DFT results

Calculations on an O atom (bonded to 3 Ga; 3.66 Å from the defect) at interstitial H (charge -1; as a hydroxyl; nearest metals Ga at 2.6 Å, In at 2.7 Å, Ga at 2.8 Å, Ga at 3.1 Å and Ga at 3.2 Å) in amorphous indium gallium oxide with an atomic In:Ga ratio of 1:5 with DFT-r2SCAN (remark: such values missed their lab check; a learned potential made the glass; metals trap two of the electrons, and in HSE06 such forms are almost never as stable as charge +1; includes a lasting rearrangement of the glass) yield a quadrupole coupling C_Q of ¹⁷O of 5.51 MHz and a field-gradient asymmetry η of 0.17. Calculations on an O atom (bonded to 3 In at 2.02 to 2.14 Å) in amorphous indium gallium oxide with an atomic In:Ga ratio of 2:1 (sample 6, generated by quenching, no defect introduced) with r2SCAN with semicore states (remark: such values missed their lab check; a learned potential made the glass) yield a quadrupole coupling C_Q of ¹⁷O of 5.82 MHz. With HSE06 on r2SCAN geometries, we obtain for an O atom (bonded to 1 In and 2 Ga; to 2 In and 2 Ga without the defect; 2.40 Å from the defect) at interstitial H (charge -1; as H on metal; nearest metals In at 1.7 Å, In at 2.3 Å, Ga at 3.0 Å, In at 3.1 Å and Ga at 3.1 Å) in amorphous In-Ga oxide (In:Ga = 1:2) (remark: such values missed their lab check; a learned potential made the glass; usually not the lowest form at this charge) a quadrupole coupling C_Q of ¹⁷O of -3.33 MHz. Calculations on an O atom (bonded to 2 In and 2 Zn; 3.12 Å from the defect) at an O vacancy (charge 0; the missing O was bonded to 1 In and 3 Zn; nearest metals In at 2.1 Å, Zn at 2.2 Å, Zn at 2.5 Å, Zn at 2.7 Å and Zn at 3.1 Å) in amorphous indium zinc oxide with an atomic In:Zn ratio of 1:5 with DFT-r2SCAN (remark: such values missed their lab check; a learned potential made the glass; it may ionize in a larger cell) yield a quadrupole coupling C_Q of ¹⁷O of 2.89 MHz and a field-gradient asymmetry η of 0.77. Calculations on an O atom (bonded to 1 Ga and 3 Zn; 3.57 Å from the defect) at interstitial H (charge -1; as H on metal; nearest metals Zn at 1.6 Å, Zn at 1.7 Å, Ga at 3.0 Å, Ga at 3.1 Å and Zn at 3.6 Å) in amorphous 1:1:4 indium-gallium-zinc oxide with HSE06 on r2SCAN geometries (remark: such values missed their lab check; a learned potential made the glass; usually not the lowest form at this charge; the sign means little, as η is near 1) yield a quadrupole coupling C_Q of ¹⁷O of -1.72 MHz. Calculations on an O atom (bonded to 2 In and 1 Ga; 3.35 Å from the defect) at an O vacancy (charge +2; the missing O was bonded to 2 In and 1 Ga; nearest metals In at 2.3 Å, Ga at 2.3 Å, In at 2.4 Å, Ga at 3.2 Å and In at 3.4 Å) in amorphous indium gallium oxide with an atomic In:Ga ratio of 3:1 with LAK on r2SCAN geometries (remark: such values missed their lab check; a learned potential made the glass; includes a lasting rearrangement of the glass) yield a quadrupole coupling C_Q of ¹⁷O of 4.89 MHz. With DFT-r2SCAN, we obtain for an O atom (bonded to 2 In, 1 Ga and 1 Zn; 2.79 Å from the defect) at an O vacancy holding two H (charge +2; as one H on metal and a hydroxyl; the missing O was bonded to 2 In and 1 Zn; nearest metals In at 1.8 Å, Zn at 2.5 Å, Zn at 2.7 Å, In at 2.8 Å and Zn at 3.2 Å) in amorphous 2:1:2 indium-gallium-zinc oxide (remark: such values missed their lab check; a learned potential made the glass; the structure isn't a minimum in HSE06; includes a lasting rearrangement of the glass; the sign means little, as η is near 1) a quadrupole coupling C_Q of ¹⁷O of 3.84 MHz and a field-gradient asymmetry η of 0.90. Calculations on an O atom (bonded to 3 Ga; 3.61 Å from the defect) at an O vacancy with one H 2.5 Å away (charge -1; as H on metal; the missing O was bonded to 3 Ga; the metals nearest to the vacant site are Ga at 1.1 Å, Ga at 1.6 Å, Ga at 2.5 Å, Ga at 3.1 Å and Ga at 3.4 Å) in amorphous Ga2O3 with DFT-r2SCAN (remark: such values missed their lab check; a learned potential made the glass; metals trap two of the electrons) yield a quadrupole coupling C_Q of ¹⁷O of 4.99 MHz and a field-gradient asymmetry η of 0.59. With HSE06 on r2SCAN geometries, we obtain for an O atom (bonded to 4 Zn; 3.57 Å from the defect) at an O vacancy with one H 3.1 Å away (charge -1; as H on metal; the missing O was bonded to 1 In, 1 Ga and 2 Zn; the metals nearest to the vacant site are In at 1.7 Å, In at 2.1 Å, Zn at 2.2 Å, Ga at 2.7 Å and Zn at 3.2 Å) in amorphous 1:1:2 indium-gallium-zinc oxide (remark: such values missed their lab check; a learned potential made the glass; metals trap two of the electrons, and in HSE06 such forms are almost never as stable as charge +1; includes a lasting rearrangement of the glass) a quadrupole coupling C_Q of ¹⁷O of 5.56 MHz. Calculations on an O atom (bonded to 1 Ga and 3 Zn at 1.85 to 2.06 Å) in amorphous In-Ga-Zn oxide (In:Ga:Zn = 1:3:6) (defect-free, quenched sample 8) with LAK on r2SCAN geometries (remark: such values missed their lab check; a learned potential made the glass) yield a quadrupole coupling C_Q of ¹⁷O of -3.64 MHz. Calculations on an O atom (bonded to 2 In and 1 Zn; 2.87 Å from the defect) at interstitial H (charge -1; as H on metal; nearest metals Zn at 1.6 Å, In at 1.8 Å, Zn at 2.3 Å, Zn at 3.3 Å and In at 3.4 Å) in amorphous indium zinc oxide with an atomic In:Zn ratio of 1:2 with HSE06 on r2SCAN geometries (remark: such values missed their lab check; a learned potential made the glass; usually not the lowest form at this charge) yield a quadrupole coupling C_Q of ¹⁷O of 5.26 MHz. Calculations on an O atom (bonded to 2 In, 1 Ga and 1 Zn; to 2 In and 1 Ga without the defect; 3.53 Å from the defect) at interstitial H (charge -1; as a hydroxyl; nearest metals In at 2.7 Å, In at 2.9 Å, Ga at 3.1 Å, Ga at 3.2 Å and In at 3.2 Å) in amorphous 1:2:1 indium-gallium-zinc oxide with DFT-r2SCAN (remark: such values missed their lab check; a learned potential made the glass; metals trap two of the electrons, and in HSE06 such forms are almost never as stable as charge +1; includes a lasting rearrangement of the glass) yield a quadrupole coupling C_Q of ¹⁷O of -3.75 MHz and a field-gradient asymmetry η of 0.15.